Calculated properties

## (11-20) TaNb₃C₂N₂ surface (space group P-6m2), 4.5 Å film
PBEsol results
vacuum work function: 4.08 eV

## (100) NbCoAl surface (space group Pnma), 6.0 Å film
PBEsol results
vacuum work function: 4.47 eV

## (100) Y₅PtS₄ surface (space group I4/mmm), 3.9 Å film
r2SCAN results
vacuum work function: 3.03 eV

## (110) Ti₃Ru surface (space group Fm-3m), 6.6 Å film
r2SCAN results
vacuum work function: 4.23 eV

## (010) sodium ozonide surface (space group Imm2), 13.5 Å film
HISS results
vacuum work function: 6.08 eV

## (11-20) CoPt₂Ni surface (space group R-3m), 4.0 Å film
PBEsol results
vacuum work function: 5.04 eV

## (100) Ni₂AuIn₂ surface (space group P4/mbm), 10.3 Å film
r2SCAN+rVV10 results
vacuum work function: 4.32 eV

## (010) Sc₆PAs₅ surface (space group C2/m), 17.1 Å film
PBEsol results
vacuum work function: 4.33 eV

## (10-11) Ir₂CuAl₄ surface (space group R-3m), 10.8 Å film
HISS+SOC results
vacuum work function: 4.12 eV

## BaSrIn, (110) slab, about 14 Å thick
HSE06 results
vacuum work function: 2.75 eV

## Ge₂Si₃C₅, Pb_Si defect (site 2 of 3) in a sheet, 1 in 12
r2SCAN+SOC results
remark: doubtful
vacuum work function: 4.69 eV

## Zr3CuAl3Si2 (space group P-62m), (10-10) surface, 17.4 Å film
HSE06 results
vacuum work function: 3.58 eV

## (110) Ti₃Co₂Cu surface (space group P4/mmm), 6.3 Å film
PBEsol results
vacuum work function: 4.04 eV

## Y3PtAl3Ge2 (space group P-62m), (10-10) surface, 6.0 Å film
HSE06 results
vacuum work function: 3.24 eV

## (010) Y₇Pd₂S₂ surface (space group Imm2), 14.9 Å film
r2SCAN+SOC results
vacuum work function: 3.63 eV

## SrPd4Si2 (space group P42/mnm), (001) surface, 9.4 Å film
HSE06 results
vacuum work function: 3.59 eV

## (100) NbSiC₂ surface (space group Pmn2₁), 7.9 Å film
MVS results
vacuum work function: 4.14 eV

## Ti5Rh4Pt (space group P4/mmm), (110) surface, 8.2 Å film
PBEsol results
vacuum work function: 4.40 eV

## (100) ZrAu₂ surface (space group I4/mmm), 5.3 Å film
HSE06 results
vacuum work function: 4.17 eV

## (010) ZrTi₅C₆ surface (space group C2/m), 9.3 Å film
r2SCAN results
vacuum work function: 3.83 eV

## (101) Y₃CBi surface (space group P4/mbm), 7.9 Å film
SG4 results
vacuum work function: 2.80 eV

## Ti₂MnTe₆, 2D slab
mBEEF results
vacuum work function: 5.15 eV

## (11-20) Ru₃Rh₃Co surface (space group R3m), 4.0 Å film
r2SCAN results
remark: doubtful
vacuum work function: 4.33 eV

## PtSSe, I_Se defect in a sheet, 1 in 12
AM05 results
remark: doubtful
vacuum work function: 4.97 eV

## Ti2Ge (space group P-62m), (10-10) surface, 11.9 Å film
LDA results
vacuum work function: 3.66 eV

## NbSn₂S₆, neutral S_Sn defect in a sheet, 27-atom cell
vdW-DF3-opt1 results
remark: doubtful
vacuum work function: 5.74 eV

## IrPtNi3Al5 (space group P4mm), (110) surface, 8.2 Å film
HSE06 results
vacuum work function: 4.87 eV

## Ti2W3, (0001) film, about 9 Å thick ({111} on the underlying cubic axes), with Ge for the outermost Ti
PBEsol results
vacuum work function: 5.00 eV

## (0001) hafnium digermanide surface (space group P6₂22), 11.6 Å film
PBEsol results
vacuum work function: 3.86 eV

## (10-10) Rb₂NaP surface (space group P6₃/mmc), 18.2 Å film
PBEsol results
vacuum work function: 2.19 eV

## lautite (CuAsS) (space group Pnma), (110) surface, 3.6 Å film
PBEsol results
vacuum work function: 5.07 eV

## (100) Fe₃Al₂ surface (space group Fdd2), 4.3 Å film
HSE06 results
remark: doubtful: the cell's symmetry or starting geometry may have kept it from a lower structure
vacuum work function: 4.37 eV